Compound & Space group & System & Functional & Volume [Å³/atom] \\
\hline
LaTe3 & Cmcm & - & r2SCAN+rVV10 & 32 \\
Pt9Si & Pmma & - & r²SCAN & 15 \\
trigonal Na$_{2}$OsF$_{7}$ & P$\bar{3}$ & - & r²SCAN & 16 \\
hexagonal Li$_{6}$Tc$_{3}$N$_{6}$HF$_{2}$ & P6$_{3}$/mcm & - & HSE & 9 \\
GaRuNbO6 & P-1 & - & r²SCAN & 11 \\
tetragonal Cr$_{7}$Ge & P4/mmm & - & r²SCAN & 15 \\
triclinic Zr$_{3}$Sb$_{2}$O$_{10}$ & P$\bar{1}$ & - & r²SCAN & 12 \\
cubic ordered Sn$_{0.75}$Ge$_{0.25}$Te & I$\bar{4}$3m & - & r2SCAN+rVV10 & 30 \\
monoclinic PbAu$_{2}$O$_{4}$ & P2$_{1}$/m & spin-restricted & r2SCAN+rVV10 & 17 \\
tetragonal Pr$_{3}$Ru$_{2}$O$_{8}$ & P4/mmm & - & r²SCAN & 14 \\
monoclinic Ni$_{2}$Ga$_{2}$O$_{5}$ & C2/m & - & r2SCAN+U & 10 \\
BaY3InSi2 & Pmmn & - & GGA-PBEsol & 27 \\
cubic Pd$_{3}$Cu$_{4}$Ag & Im$\bar{3}$m & - & r²SCAN & 13 \\
MnCrF7 & Cccm & - & r2SCAN+U+rVV10 & 15 \\
orthorhombic La$_{2}$NiInO$_{6}$ & Pmn2$_{1}$ & - & r2SCAN+U & 13 \\
CdTeO2F2 & P2/c & - & r²SCAN & 17 \\